Q: What does r2SCAN+rVV10 give for ordered LaAs0.5P0.5 (P4/mmm, tetragonal)?
A: The bulk modulus B is 75 GPa.

Q: What does r2SCAN+rVV10 give for SrSn3Sb4 (Pnma)?
A: The bulk modulus B is 35 GPa.

Task: estimate the DFT (r2SCAN) result for Ni15Al4Sn (P4/mmm, tetragonal).
Answer: bulk modulus B 198 GPa

Task: estimate the DFT (r2SCAN) result for Sr2Au4InSi3 (P-4m2).
Answer: bulk modulus B 87 GPa

Task: estimate the r2SCAN+rVV10 result for Y3Sb2As (P-3m1, trigonal).
Answer: bulk modulus B 71 GPa

Q: What does DFT (r2SCAN) give for Na4TiO4 (sodium orthotitanate) (P-1, triclinic)?
A: The bulk modulus B is 58 GPa.

Q: What does DFT (r2SCAN) give for Cs2MgF4 (I4/mmm, tetragonal)?
A: The bulk modulus B is 38 GPa.

Q: What does DFT (r2SCAN) give for Hf2CoCu3Al2 (P3m1, trigonal)?
A: The bulk modulus B is 144 GPa.